First-principles data

amorphous InGaZnO$_{4}$, O atom (bonded to 1 In, 2 Ga and 1 Zn; 2.70 Å from the defect) at an O vacancy holding two H (charge 0; as two H on metals; the missing O was bonded to 1 In, 1 Ga and 1 Zn; nearest metals Ga at 1.9 Å, Zn at 2.3 Å, In at 2.5 Å, Ga at 2.8 Å and Ga at 3.1 Å) / r2SCAN (remark: not checked against measurements; a learned potential made the glass; includes a lasting rearrangement of the glass; with the core hole its sign may differ) / initial-state O 1s binding-energy shift (relative to its element's mean in the defect-free film): 0.27 eV / initial-state O 1s binding-energy shift (relative to the same atom without the defect): 0.32 eV